Simulation summary

formula	space group	case	functional	Ga displacement from the ideal lattice site [Å]
rutile germanium(IV) oxide	P42/mnm	Ga_Ge center, q = -1	r²SCAN	0.00